PBEsol on HSE06 geometries predicts that La substituting for Al in alpha-aluminium oxide (R-3c) (charge +2, spin 1, about C1 symmetry, nucleus: Al with 5 O at 1.78 to 2.01 Å, 2.25 Å from the atom with the most spin, mean of 2 alike) (remark: the isotropic part lacks core polarization) has an isotropic ²⁷Al hyperfine coupling a of -5.27 MHz and an axial ²⁷Al hyperfine coupling b (A∥ = a + 2b) of -0.29 MHz. hybrid DFT (HSE06) gives an aluminum–nitrogen divacancy (V_Al–V_N) in wurtzite aluminium nitride (P63mc) (charge +3, spin 3/2, about Cs symmetry, nucleus: Al with 4 N at 1.87 to 1.88 Å, 1.88 Å from the atom with the most spin) (remark: a state with opposed spins is lower; the ground state is unsure; the isotropic part lacks core polarization) an isotropic ²⁷Al hyperfine coupling a of -10.4 MHz and an axial ²⁷Al hyperfine coupling b (A∥ = a + 2b) of 0.43 MHz.